Simulation summary

We ran DFT (PBEsol) on ZrSi₂ (zirconium disilicide) (No. 139) and found that its ρ_0λ within the basal plane is 7.575 10⁻¹⁶ Ω m², its ρ × λ parallel to the c axis is 7.951 10⁻¹⁶ Ω m² and its total energy with respect to the Cmcm structure is 270.4 meV/atom.

When TiCu4 (I4/m) is calculated with DFT (PBEsol), the ρ_0λ within the basal plane is 26.84 10⁻¹⁶ Ω m², the ρ × λ parallel to the c axis is 12.55 10⁻¹⁶ Ω m², the polycrystalline Poisson's ratio ν (Hill average) is 0.342, the polycrystalline longitudinal sound velocity is 5.393 km s⁻¹, the polycrystalline transverse sound velocity is 2.640 km s⁻¹ and the Debye characteristic temperature from elastic data is 384.0 K.

When HfCuZn (P-6m2) is calculated with DFT (PBEsol), the ρ_0λ within the basal plane is 14.11 10⁻¹⁶ Ω m² and the ρ × λ parallel to the c axis is 5.130 10⁻¹⁶ Ω m².

When La₂Ag₂SiZn (No. 156) is calculated with DFT (PBEsol), the ρ_0λ within the basal plane is 19.10 10⁻¹⁶ Ω m², the ρ × λ parallel to the c axis is 12.75 10⁻¹⁶ Ω m² and the polycrystalline Poisson's ratio ν (Hill average) is 0.423.

We ran r2SCAN meta-GGA on AuPtTi₂ (No. 123) and found that its ρ_0λ within the basal plane is 6.392 10⁻¹⁶ Ω m² and its ρ × λ parallel to the c axis is 7.316 10⁻¹⁶ Ω m².

We ran DFT (PBEsol) on Nb (Im-3m) (+1% biaxial strain in the (001) plane) and found that its ρ_0λ within the basal plane is 3.894 10⁻¹⁶ Ω m², its ρ × λ parallel to the c axis is 3.780 10⁻¹⁶ Ω m², its strain-induced change in total energy is 2.833 meV/atom and its direction-averaged in-plane stress σ_ip (positive for tension) is 2.324 GPa.

When Zn₂Ni₂Ge (No. 164) is calculated with DFT (PBEsol), the ρ_0λ within the basal plane is 7.915 10⁻¹⁶ Ω m², the ρ × λ parallel to the c axis is 12.34 10⁻¹⁶ Ω m², the polycrystalline Poisson's ratio ν (Hill average) is 0.315, the polycrystalline longitudinal sound velocity is 5.247 km s⁻¹, the polycrystalline transverse sound velocity is 2.726 km s⁻¹ and the Debye characteristic temperature from elastic data is 383.2 K.

When RuGe (No. 166) is calculated with DFT (PBEsol), the ρ_0λ within the basal plane is 6.624 10⁻¹⁶ Ω m² and the ρ × λ parallel to the c axis is 7.926 10⁻¹⁶ Ω m².

When AlLu₂CaO (No. 123) is calculated with DFT (PBEsol), the ρ_0λ within the basal plane is 17.76 10⁻¹⁶ Ω m², the ρ × λ parallel to the c axis is 22.59 10⁻¹⁶ Ω m², the polycrystalline Poisson's ratio ν (Hill average) is 0.212, the polycrystalline longitudinal sound velocity is 4.674 km s⁻¹, the polycrystalline transverse sound velocity is 2.825 km s⁻¹ and the Debye characteristic temperature from elastic data is 345.2 K.

When SrMg2PtGe (I4mm) is calculated with DFT (PBEsol), the ρ_0λ within the basal plane is 22.82 10⁻¹⁶ Ω m², the ρ × λ parallel to the c axis is 10.34 10⁻¹⁶ Ω m², the polycrystalline Poisson's ratio ν (Hill average) is 0.308, the polycrystalline longitudinal sound velocity is 4.004 km s⁻¹, the polycrystalline transverse sound velocity is 2.107 km s⁻¹ and the Debye characteristic temperature from elastic data is 249.9 K.

We ran r2SCAN meta-GGA on ZnLi₃ (No. 187) and found that its ρ_0λ within the basal plane is 8.581 10⁻¹⁶ Ω m² and its ρ × λ parallel to the c axis is 12.05 10⁻¹⁶ Ω m².

We ran r2SCAN meta-GGA on IrGe (No. 166) and found that its ρ_0λ within the basal plane is 7.335 10⁻¹⁶ Ω m² and its ρ × λ parallel to the c axis is 19.25 10⁻¹⁶ Ω m².

We ran r2SCAN meta-GGA on RePtTi₂ (No. 123) and found that its ρ_0λ within the basal plane is 13.33 10⁻¹⁶ Ω m² and its ρ × λ parallel to the c axis is 9.216 10⁻¹⁶ Ω m².

We ran r2SCAN meta-GGA on Au₂Pt (No. 139) and found that its ρ_0λ within the basal plane is 8.033 10⁻¹⁶ Ω m² and its ρ × λ parallel to the c axis is 11.31 10⁻¹⁶ Ω m².

When Ti2Nb (I4/mmm) is calculated with DFT (PBEsol), the ρ_0λ within the basal plane is 7.098 10⁻¹⁶ Ω m² and the ρ × λ parallel to the c axis is 5.794 10⁻¹⁶ Ω m².

We ran r2SCAN meta-GGA on AlCuSc₂ (No. 123) and found that its ρ_0λ within the basal plane is 13.80 10⁻¹⁶ Ω m² and its ρ × λ parallel to the c axis is 12.65 10⁻¹⁶ Ω m².

When SnPd (No. 194) is calculated with DFT (PBEsol), the ρ_0λ within the basal plane is 7.923 10⁻¹⁶ Ω m² and the ρ × λ parallel to the c axis is 14.16 10⁻¹⁶ Ω m².

We ran r2SCAN meta-GGA on MoAgZn2 (P4/mmm) and found that its ρ_0λ within the basal plane is 11.02 10⁻¹⁶ Ω m² and its ρ × λ parallel to the c axis is 13.84 10⁻¹⁶ Ω m².

We ran DFT (PBEsol) on Zr₂ScZn (No. 99) (lattice fixed to that of MgScZr₂) and found that its ρ_0λ within the basal plane is 13.89 10⁻¹⁶ Ω m² and its ρ × λ parallel to the c axis is 25.27 10⁻¹⁶ Ω m².

We ran r2SCAN meta-GGA on RuIrGe2 (P4/mmm) (on the lattice of RuNiGe2) and found that its ρ_0λ within the basal plane is 8.155 10⁻¹⁶ Ω m² and its ρ × λ parallel to the c axis is 9.544 10⁻¹⁶ Ω m².

We ran DFT (PBEsol) on BaAlCu2 (R3m) (on the lattice of BaMgCu2) and found that its ρ_0λ within the basal plane is 10.90 10⁻¹⁶ Ω m² and its ρ × λ parallel to the c axis is 31.15 10⁻¹⁶ Ω m².

When Cu₃Ge (tricopper germanide) (No. 139) is calculated with DFT (PBEsol), the ρ_0λ within the basal plane is 8.617 10⁻¹⁶ Ω m².

When TaCaP₂ (No. 166) is calculated with r2SCAN meta-GGA, the ρ_0λ within the basal plane is 10.90 10⁻¹⁶ Ω m² and the ρ × λ parallel to the c axis is 34.13 10⁻¹⁶ Ω m².

We ran r2SCAN meta-GGA on AgCu₂W (No. 123) (lattice fixed to that of WPd₂Ag) and found that its ρ_0λ within the basal plane is 9.457 10⁻¹⁶ Ω m² and its ρ × λ parallel to the c axis is 17.78 10⁻¹⁶ Ω m².

We ran r2SCAN meta-GGA on AlIn₂Zr (No. 139) and found that its ρ_0λ within the basal plane is 17.57 10⁻¹⁶ Ω m² and its ρ × λ parallel to the c axis is 18.00 10⁻¹⁶ Ω m².

We ran DFT (PBEsol) on Al₃Cu₂La (No. 191) and found that its ρ_0λ within the basal plane is 15.44 10⁻¹⁶ Ω m², its ρ × λ parallel to the c axis is 20.27 10⁻¹⁶ Ω m², its polycrystalline Poisson's ratio ν (Hill average) is 0.248, its polycrystalline longitudinal sound velocity is 5.680 km s⁻¹, its polycrystalline transverse sound velocity is 3.286 km s⁻¹ and its Debye characteristic temperature from elastic data is 420.0 K.

We ran DFT (PBEsol) on PtRu (No. 164) (lattice fixed to that of RuNi) and found that its ρ_0λ within the basal plane is 4.350 10⁻¹⁶ Ω m² and its ρ × λ parallel to the c axis is 5.021 10⁻¹⁶ Ω m².

When GaPdHf₄ (No. 97) is calculated with DFT (PBEsol), the ρ_0λ within the basal plane is 24.84 10⁻¹⁶ Ω m², the ρ × λ parallel to the c axis is 10.39 10⁻¹⁶ Ω m², the polycrystalline Poisson's ratio ν (Hill average) is 0.405, the polycrystalline longitudinal sound velocity is 3.652 km s⁻¹, the polycrystalline transverse sound velocity is 1.457 km s⁻¹ and the Debye characteristic temperature from elastic data is 184.0 K.

When AlMo₄ (No. 87) is calculated with DFT (PBEsol), the ρ_0λ within the basal plane is 13.38 10⁻¹⁶ Ω m², the ρ × λ parallel to the c axis is 12.50 10⁻¹⁶ Ω m², the polycrystalline Poisson's ratio ν (Hill average) is 0.294, the polycrystalline longitudinal sound velocity is 6.564 km s⁻¹, the polycrystalline transverse sound velocity is 3.546 km s⁻¹ and the Debye characteristic temperature from elastic data is 476.3 K.

We ran r2SCAN meta-GGA on Ti3In (I4/mmm) and found that its ρ_0λ within the basal plane is 11.57 10⁻¹⁶ Ω m².

When Ru₃V₂ (No. 139) is calculated with DFT (PBEsol), the ρ_0λ within the basal plane is 9.736 10⁻¹⁶ Ω m², the ρ × λ parallel to the c axis is 24.52 10⁻¹⁶ Ω m², the polycrystalline Poisson's ratio ν (Hill average) is 0.329, the polycrystalline longitudinal sound velocity is 6.332 km s⁻¹, the polycrystalline transverse sound velocity is 3.195 km s⁻¹ and the Debye characteristic temperature from elastic data is 449.6 K.

When Pt (platinum) (No. 225) (+3% uniaxial strain parallel to [001]) is calculated with DFT (PBEsol), the ρ_0λ within the basal plane is 3.491 10⁻¹⁶ Ω m², the ρ × λ parallel to the c axis is 3.595 10⁻¹⁶ Ω m², the strain-induced change in total energy is 7.089 meV/atom and the stress along the uniaxial loading direction (positive for tension) is 5.149 GPa.